Simulation summary

tetragonal Na<sub>5</sub>Gd<sub>4</sub>Si<sub>4</sub>O<sub>16</sub>F [#82] was studied in r²SCAN, where its E<sub>f</sub> equals -3.2 eV atom⁻¹.

orthorhombic Ce<sub>4</sub>C<sub>2</sub>Cl<sub>5</sub> [#71] was studied in r²SCAN, where its E<sub>f</sub> equals -1.9 eV atom⁻¹.

RbLi6NbO6 [R-3m] was studied in HSE, where its E<sub>f</sub> equals -2.2 eV atom⁻¹.

Within r²SCAN, rhombohedral ScTi<sub>4</sub>N<sub>5</sub> [#166] is found to have an E<sub>f</sub> of -2.0 eV atom⁻¹.

orthorhombic ordered Sb<sub>2</sub>Te<sub>1.5</sub>Se<sub>1.5</sub> [#26] was studied in HSE06+D3, where its E<sub>f</sub> equals -0.2 eV atom⁻¹.

β2-Na2ThF6 was studied in r²SCAN, where its E<sub>f</sub> equals -3.9 eV atom⁻¹.

orthorhombic Ti<sub>2</sub>Pd<sub>3</sub> [#63] was studied in GGA-PBEsol, where its E<sub>f</sub> equals -0.6 eV atom⁻¹.

cubic Laves phase LaRh<sub>2</sub> was studied in r²SCAN, where its E<sub>f</sub> equals -0.7 eV atom⁻¹.